1. Sr9Cu2Zn4O14 (C2/m), (20-1) surface, ending in O over O and Sr, from the bulk band edges: HSE06 electron affinity (EA) 1.97 eV
2. ordered LiTa0.5Nb0.5O3(11-20) (R3, no. 146), O termination above O and O, from the bulk band edges: r2SCAN electron affinity (EA) 4.31 eV
3. CoSnF6 (R-3), (01-12) surface, ending in half a plane of F over 2 F and CoSn, from the bulk band edges: r2SCAN+U electron affinity (EA) 5.33 eV
4. strontium scandium aluminum oxide (Sr6Sc2Al4O15) (C2, no. 5), (201) face, O (out of SrAlO) termination above SrAl (out of SrAlO) and O, from the bulk band edges: r2SCAN electron affinity (EA) 2.38 eV
5. SrGa2Sb2O7(0001) (R32, no. 155), half a plane of Sr termination above 3 O, from the bulk band edges: HSE06 electron affinity (EA) 0.92 eV
6. vlodavetsite (Ca2Al(SO4)2ClF2·4H2O), (100) face, 2 H (out of O2H2) termination above O, 2 O (out of O2H2) and 2 H, from the bulk band edges: r2SCAN electron affinity (EA) 1.42 eV
7. Fe2O2(TeO3) (P2_1/c, no. 14), (100) face, O termination above Te, from the bulk band edges: HSE06 electron affinity (EA) 3.45 eV
8. CaZn3(CO3)4(11-23) (R32, no. 155), O termination above 2 O and C, from the bulk band edges: HSE06 electron affinity (EA) 1.67 eV
9. Ba6TeSe2S3(11-2) (C2/m, no. 12), Ba termination above Ba4TeSe2S3, from the bulk band edges: r2SCAN+rVV10 electron affinity (EA) 2.35 eV
10. NiSi3P4 (I-42m), (001) surface, ending in half a plane of NiSi over 2 P, from the bulk band edges: r2SCAN electron affinity (EA) 4.18 eV
11. Cu4NiSi2S7 (P1), (-111) surface, ending in Si over S, from the bulk band edges: HSE06 electron affinity (EA) 3.32 eV
12. SnP2O7 (P-1), (001) surface, ending in O over PO, from the bulk band edges: HSE06 electron affinity (EA) 3.28 eV
13. SrCaYBiO6(010) (P-1, no. 2), O termination above O and SrO, from the bulk band edges: HSE06 electron affinity (EA) 3.52 eV
14. Y2BiGaS6 (P21/m), (100) surface, ending in Bi over half a plane of S and S, from the bulk band edges: HSE06 electron affinity (EA) 1.76 eV
15. Mg2B24C(001) (P-4n2, no. 118), half a plane of B termination above 10 B, from the bulk band edges: r2SCAN electron affinity (EA) 3.23 eV
16. barium strontium tin selenide (BaSrSnSe4) (Ama2, no. 40), (100) face, half a plane of Ba termination above Se, from the bulk band edges: r2SCAN+rVV10 electron affinity (EA) 2.45 eV